DFT results

| crystal | functional | E_seg (bulk → site) [eV] | ΔΦBn [eV] |
|---|---|---|---|
| substitutional antimony impurity at the amorphous-Ti0.50Si0.50-on-Si contact (sample 15, atomic plane 2, Si site 4, first shell of 1 Ti and 4 Si) | HSE06+SOC | -0.7 | -0.290 |
| P-on-Si substitution with 1 Ti, 1 Ge and 2 Si neighbours at the a-Ti0.50(Si,Ge)0.50-on-Si0.5Ge0.5 contact (layer 1, site 1, sample 3) | r2SCAN (VASP, unrelaxed, k points: 4) | -1.12 | -0.141 |
| C replacing Si in the amorphous layer at the Ti0.62Si0.38/Si interface (site 11, 9-fold Ti coordination, sample 4) | HSE06+SOC | 0.7 | -0.02 |
| Ga for Si in plane 2 (site 3, with 2 Ge and 2 Si as neighbours) at a contact of amorphous Ti0.50(Si,Ge)0.50 on Si0.5Ge0.5, wide sample 6 | HSE06 (VASP, unrelaxed) | -0.42 | 0.254 |
| P for Si in the film (site 1, with 1 Ti and 3 Si as neighbours) at a contact of amorphous Ti0.50Si0.50 on Si, sample 4 | HSE06+SOC | -0.97 | -0.07 |
| aluminum dopant replacing silicon at film site 5, next to 6 Ti and 2 Si atoms, in sample 6 of an amorphous Ti0.50Si0.50 contact to silicon | HSE06+SOC | -0.62 | 0.041 |
| amorphous Ti0.50(Si,Ge)0.50 contact to Si0.5Ge0.5 (sample 11) with one Ge atom in the film (site 3, coordinated to 1 Ti and 3 Ge) replaced by Sb | HSE06+SOC | -1.42 | -0.101 |
| arsenic dopant replacing silicon at film site 2, next to 2 Ti and 4 Si atoms, in sample 8 of an amorphous Ti0.50Si0.50 contact to silicon | HSE06+SOC | -0.66 | 0.038 |
| substitutional boron impurity at the amorphous-Ti0.50Si0.50-on-Si contact (sample 14, atomic plane 2, Si site 4, first shell of 3 Ti and 3 Si) | r2SCAN (our DFT code, unrelaxed) | -0.71 | 0.114 |
| S for Ge in the film (site 6, with 7 Ti and 2 Si as neighbours) at a contact of amorphous Ti0.62(Si,Ge)0.38 on Si0.5Ge0.5, sample 4 | r2SCAN (our DFT code, on VASP's structure) | -2.72 | -0.007 |
| indium dopant replacing silicon at site 1 of atomic plane 3 (coordinated by 4 Si) at the interface between silicon and amorphous Ti0.50Si0.50, sample 7 | HSE06 (our DFT code, unrelaxed, spin orbit: False) | -0.92 | 0.563 |
| B_Ge at the a-Ti0.50(Si,Ge)0.50/Si0.5Ge0.5 contact (plane 4, site 3, 3 Ge + 1 Si neighbours, sample 3) | HSE06+SOC | -0.49 | 0.707 |